Simulation summary

According to PBE0@PBE, LaYO3 (11-20) (P3m1) (slab thickness = 3.8 Å) has an ionization potential (IP) of 6.00 eV.

At the WC level, the (11-20) surface of InAlBAs3 (P3m1) (7.9 Å film) shows an ionization potential (IP) of 5.01 eV.